HfNb5CN5 (#156), at 4 GPa by PBE -> average DOS within approximately ±0.4 eV of the Fermi level 0.406 states/eV per atom
NaBaCeSbO6 (F-43m), -0.5% uniaxial strain along [111] by PBEsol -> V/N 14.8 Å³ per atom
SnHfSi2O8 (#65) by r2SCAN -> electron band mass 0.41 m_e
AlB7P8 (#42) by GFN1-xTB (tight binding) -> V/N 16.6 Å³ per atom